First-principles data

[WC] B2PN in I-42d, #122: harmonic mean of the directional hole effective masses = 0.755 m_0
[r²SCAN] Cu2BeGeS4 in Aem2, #39 (remark: doubtful): harmonic mean of the directional hole effective masses = 0.833 m_0
[PBEsol] LiPbSeF in P4/nmm, #129: harmonic mean of the directional hole effective masses = 0.770 m_0, G_VRH = 24.67 GPa, isotropic Young's modulus in the Voigt–Reuss–Hill (VRH) scheme = 64.13 GPa, C11 = 96.52 GPa, C12 = 36.72 GPa
[r2SCAN+D3(BJ)] Bi3ScSb2S9 in P3m1, #156: harmonic mean of the directional hole effective masses = 1.342 m_0
[r²SCAN] Ag5FCl4 in I4/mmm, #139 (remark: doubtful): harmonic mean of the directional hole effective masses = 2.249 m_0
[BEEF-vdW] CdCs2ClI3 in Immm, #71 (remark: doubtful): harmonic mean of the directional hole effective masses = 2.738 m_0
[PBEsol] Ba3V2O8 in R-3m, -2% biaxial strain in the (0001) plane: harmonic mean of the directional hole effective masses = 2.150 m_0, strain-induced change in total energy = 5.526 meV/atom, average in-plane stress (tensile positive) = -2.707 GPa
[r2SCAN+D4] As2SSe2 in C2/m, #12, at 2 GPa: harmonic mean of the directional hole effective masses = 0.417 m_0, median photon energy of the optical transitions = 2.869 eV